First-principles data

PBEsol ΔSCF on r2SCAN+rVV10 geometries predicts that a C atom (in a molecule with no bond to the surface; bonded to 2 H and 2 C) of intact adsorbed Si(nPr)Cl3 on amorphous SiO₂ bearing 4.1 OH groups per square nanometer (coverage 0.69 per nm²) (remark: not checked against measurements; one small patch, and a learned potential made the glass; the surface is metastable, as it has a lower form) has a core-level C 1s binding-energy shift (relative to C bonded to 2 H and 2 C in gaseous Si(nPr)Cl3) of -0.89 eV.
PBEsol ΔSCF on r2SCAN+rVV10 geometries gives a C atom (bonded to 3 H and Ga, and to Hf of the surface) of intact adsorbed GaMe3 on bare m-HfO₂(1̄11) surface (coverage 0.76 per nm²) (remark: not checked against measurements) an EB(C 1s) − EB(C 1s, C bonded to 3 H and Ga in gas-phase GaMe3) of -0.95 eV.